When gaseous SnH(OH)2 (name: hydridodihydroxotin) is calculated with binary-encounter-Bethe (BEB) theory on G0W0 levels//ωB97X-D3(BJ) (remark: not checked against measurements), the electron-impact total ionization cross section (TICS) at 70 eV is 8.42 Å², the electron-impact total ionization cross section (TICS) at 100 eV is 8.26 Å², the electron-impact total ionization cross section (TICS) at 200 eV is 6.67 Å², the electron-impact total ionization cross section (TICS) at 500 eV is 3.97 Å² and the electron-impact total ionization cross section (TICS) at 1000 eV is 2.42 Å².
When gaseous AlMe(NMe2)2 (name: bis(dimethylamido)(methyl)aluminium) is calculated with binary-encounter-Bethe (BEB) theory on G0W0 levels//ωB97X-D3(BJ) (remark: not checked against measurements), the electron-impact total ionization cross section (TICS) at 70 eV is 23.8 Å², the electron-impact total ionization cross section (TICS) at 100 eV is 23.0 Å², the electron-impact total ionization cross section (TICS) at 200 eV is 18.0 Å², the electron-impact total ionization cross section (TICS) at 500 eV is 10.4 Å² and the electron-impact total ionization cross section (TICS) at 1000 eV is 6.27 Å².
When gaseous SnH3Ph (name: trihydrido(phenyl)tin) is calculated with binary-encounter-Bethe (BEB) theory on G0W0 levels//ωB97X-D3(BJ) (remark: not checked against measurements), the electron-impact total ionization cross section (TICS) at 70 eV is 19.3 Å², the electron-impact total ionization cross section (TICS) at 100 eV is 18.4 Å², the electron-impact total ionization cross section (TICS) at 200 eV is 14.1 Å², the electron-impact total ionization cross section (TICS) at 500 eV is 8.07 Å² and the electron-impact total ionization cross section (TICS) at 1000 eV is 4.84 Å².
When gaseous TeI2 (name: tellurium diiodide) is calculated with binary-encounter-Bethe (BEB) theory on G0W0 levels//ωB97X-D3(BJ) (remark: not checked against measurements), the electron-impact total ionization cross section (TICS) at 70 eV is 16.4 Å², the electron-impact total ionization cross section (TICS) at 100 eV is 14.8 Å², the electron-impact total ionization cross section (TICS) at 200 eV is 10.5 Å², the electron-impact total ionization cross section (TICS) at 500 eV is 5.65 Å² and the electron-impact total ionization cross section (TICS) at 1000 eV is 3.30 Å².
We ran binary-encounter-Bethe (BEB) theory on G0W0 levels//ωB97X-D3(BJ) on gaseous GeH2(NMe2)2 (name: bis(dimethylamino)germane) (remark: not checked against measurements) and found that its electron-impact total ionization cross section (TICS) at 70 eV is 21.6 Å², its electron-impact total ionization cross section (TICS) at 100 eV is 20.9 Å², its electron-impact total ionization cross section (TICS) at 200 eV is 16.3 Å², its electron-impact total ionization cross section (TICS) at 500 eV is 9.45 Å² and its electron-impact total ionization cross section (TICS) at 1000 eV is 5.69 Å².
When gaseous GeMe(NH2)3 (name: triamino(methyl)germane) is calculated with binary-encounter-Bethe (BEB) theory on G0W0 levels//ωB97X-D3(BJ) (remark: not checked against measurements), the electron-impact total ionization cross section (TICS) at 70 eV is 15.2 Å², the electron-impact total ionization cross section (TICS) at 100 eV is 14.8 Å², the electron-impact total ionization cross section (TICS) at 200 eV is 11.7 Å², the electron-impact total ionization cross section (TICS) at 500 eV is 6.81 Å² and the electron-impact total ionization cross section (TICS) at 1000 eV is 4.11 Å².
When gaseous ZnMe(CH2tBu) (name: methyl(neopentyl)zinc) is calculated with binary-encounter-Bethe (BEB) theory on G0W0 levels//ωB97X-D3(BJ) (remark: not checked against measurements), the electron-impact total ionization cross section (TICS) at 70 eV is 21.0 Å², the electron-impact total ionization cross section (TICS) at 100 eV is 20.6 Å², the electron-impact total ionization cross section (TICS) at 200 eV is 16.7 Å², the electron-impact total ionization cross section (TICS) at 500 eV is 10.1 Å² and the electron-impact total ionization cross section (TICS) at 1000 eV is 6.28 Å².
When gaseous La(SiH3)3 (name: tris(silyl)lanthanum) is calculated with binary-encounter-Bethe (BEB) theory on G0W0 levels//ωB97X-D3(BJ) (remark: not checked against measurements), the electron-impact total ionization cross section (TICS) at 70 eV is 21.8 Å², the electron-impact total ionization cross section (TICS) at 100 eV is 19.8 Å², the electron-impact total ionization cross section (TICS) at 200 eV is 14.3 Å², the electron-impact total ionization cross section (TICS) at 500 eV is 7.81 Å² and the electron-impact total ionization cross section (TICS) at 1000 eV is 4.60 Å².